{"compound": "KNaAs2H4", "space_group": "C2", "system": "start: r²SCAN", "method": "GW (G₀W₀@r2SCAN)", "calculated bandgap energy [eV]": 4.09}
{"compound": "Tl2AsF5", "space_group": "Fmm2", "method": "hybrid DFT (HSE06)", "calculated bandgap energy [eV]": 4.38}
{"compound": "K4SeS", "space_group": "P4/mmm", "method": "hybrid DFT (HSE06)", "calculated bandgap energy [eV]": 3.10}
{"compound": "wollastonite-type CaGeO3", "method": "hybrid DFT (HSE06)", "calculated bandgap energy [eV]": 5.45}
{"compound": "K2HfSe3", "space_group": "P-31m", "method": "r2SCAN+rVV10", "calculated bandgap energy [eV]": 2.23}
{"compound": "Au2SO3", "space_group": "R-3", "method": "hybrid DFT (HSE06)", "calculated bandgap energy [eV]": 2.81}
{"compound": "SiCl2", "space_group": "Pnma", "method": "hybrid DFT (HSE06)", "calculated bandgap energy [eV]": 2.93}
{"compound": "ZrZnIn2", "space_group": "P4/mmm", "method": "DFT-PBEsol", "calculated bandgap energy [eV]": 0.00}
{"compound": "Si4OCl4", "space_group": "P2/m", "system": "start: r²SCAN", "method": "GW (G₀W₀@r2SCAN)", "calculated bandgap energy [eV]": 2.97}
{"compound": "Pt2CuAg", "space_group": "R-3m", "method": "DFT-PBEsol", "calculated bandgap energy [eV]": 0.00}
{"compound": "K3Pd2AuH7", "space_group": "P4/mmm", "method": "r2SCAN+rVV10", "calculated bandgap energy [eV]": 0.00}
{"compound": "La3Ge", "space_group": "Pm-3m", "method": "DFT (r2SCAN)", "calculated bandgap energy [eV]": 0.00}